DFT results

r²SCAN0 predicts that Sr$_{16}$Hf$_{15}$TeO$_{48}$ in P1 has a net spin moment of 0.00 μB/atom.
r²SCAN+U gives Al$_{7}$VO$_{12}$ in R3 a net spin moment of 0.00 μB/atom.
r²SCAN predicts that Al$_{3}$BC$_{3}$ in R3c has a net spin moment of 0.00 μB/atom.
r²SCAN gives Ba$_{2}$PbTiO$_{6}$ in Cm a net spin moment of 0.00 μB/atom.
HSE06 predicts that Mg$_{7}$CdO$_{8}$ in P4/mmm has a net spin moment of 0.00 μB/atom.
r²SCAN gives LaNiIrGa$_{2}$ in P4/nmm a net spin moment of 0.00 μB/atom.
r²SCAN predicts that Ni$_{5}$Pt$_{3}$O$_{12}$ in R3c (remark: the magnetic order is undecided) has a net spin moment of 0.40 μB/atom.
r²SCAN+U+rVV10 gives Ni2TiRe2TeO14 in R3 a net spin moment of 0.00 μB/atom.
r²SCAN+rVV10 gives RbKSn$_{2}$O$_{3}$ in P2$_{1}$3 a net spin moment of 0.00 μB/atom.
r²SCAN predicts that W$_{3}$TcSi$_{8}$ in P4/mmm has a net spin moment of 0.00 μB/atom.
revTPSS predicts that Ti2AuN in Cmcm has a net spin moment of 0.00 μB/atom.
HSE06 predicts that Mg$_{2}$NiO$_{4}$ in Cmmm has a net spin moment of 0.00 μB/atom.
r²SCAN predicts that RhPt2Sn4 in R-3m has a net spin moment of 0.00 μB/atom.
r²SCAN+rVV10 gives GeS in Pbcn a net spin moment of 0.00 μB/atom.
r²SCAN predicts that Si$_{2}$O$_{4}$Se in R$\bar{3}$m has a net spin moment of 0.00 μB/atom.
r²SCAN gives LaLuB$_{2}$O$_{6}$ in P2$_{1}$/c a net spin moment of 0.00 μB/atom.